HSE06 on r2SCAN geometries gives an In atom (bonded to 5 O at 2.08 to 2.33 Å) in amorphous In-Zn oxide (In:Zn = 2:1) (defect-free, quenched sample 4) (remark: such values missed their lab check, which had only other elements; a learned potential made the glass; the sign means little, as η is near 1) a ¹¹⁵In quadrupolar coupling constant C_Q of 153 MHz.
r2SCAN+rVV10 predicts that the etch step Br2(g) → Br (on a further H) + Br (on a further Si), with the surface's Si-Si and Si-H parted, which frees HBr, with the surface's Si-H formed (the first reaction of Br2 near the Si-Si back bond of (*Si)2SiBr2; once the site has reacted with 1 HBr) on Si(111) with one H on each top Si atom (1.15 nm² supercell) (remark: not checked against measurements) has an E_ads of the reactant prior to reaction (more negative = stronger binding) of -0.41 eV and a reaction energy ΔE_r from the isolated reactants to the product of -0.09 eV.
PW6B95-D3(BJ)//ωB97X-D3(BJ) gives the gas-phase proton-transfer reaction SnH2(CH3)2 + H2 → SnH3(CH3) + CH4 an enthalpy of reaction at 298 K of -36.5 kJ/mol.
G0W0@ωB97X-D3(BJ)//ωB97X-D3(BJ) gives gaseous WI5 (name: tungsten pentaiodide) (remark: not checked against measurements) a binding energy of the occupied level numbered 1 from the HOMO, degenerate sets counted once of 8.0 eV, a binding energy of the occupied level numbered 2 from the HOMO, degenerate sets counted once of 8.2 eV, a binding energy of the occupied level numbered 3 from the HOMO, degenerate sets counted once of 8.4 eV, a binding energy of the occupied level numbered 4 from the HOMO, degenerate sets counted once of 9.1 eV, a binding energy of the occupied level numbered 5 from the HOMO, degenerate sets counted once of 9.3 eV and a binding energy of the occupied level numbered 6 from the HOMO, degenerate sets counted once of 9.6 eV.